- Rh2NiSr3O9 [P-3m1]: r2SCAN+U K_0 161 GPa